Calculated properties

formula  case  functional  H-Si distance at the transition state (a bond that the reaction forms) [Å]  S-Si distance at the transition state (a bond that the reaction forms) [Å]  S-H distance at the transition state (a bond that the reaction breaks) [Å]  Si-Si distance at the transition state (a bond that the reaction breaks) [Å]  lower bound on the transition state's imaginary frequency [cm-1]  zero-point correction to the transition-state energy (relative to the separated reactants) [eV]
H-passivated Si(100)-2×1 with each dimer atom bonded to one H  reaction BuSH → SBu* + H* (by S-H scission, opening one of the surface's Si-Si bonds; BuSH = butanethiol), 1.18 nm² cell  r2SCAN+rVV10  2.61  2.27  1.36  3.52  250  -0.02